Formula & Symmetry & System & Theory & Remark & Result \\
\hline
CdHgTe₂ & Pm & point defect Ga_Hg (site 1 of 3), sublattice concentration 1/6 & BEEF-vdW & - & substitution energy E_sub -0.2 eV \\
CoTeS & P3m1 & 2D sheet, 4-layer slab & r2SCAN+rVV10 & doubtful & work function φ 4.7 eV \\
Ti₃AgS₆ & P-31c & point defect P_S, sublattice concentration 1/24 & r2SCAN & - & substitution energy E_sub 1.6 eV \\
Sc₃GaO (10-10) & P6₃/mmc & thickness t = 5.3 Å & r2SCAN & - & average nearest-neighbor distance 2.350 Å; height difference between the highest and lowest nuclei in the film 3.591 Å; shortest nearest-neighbor distance 2.202 Å \\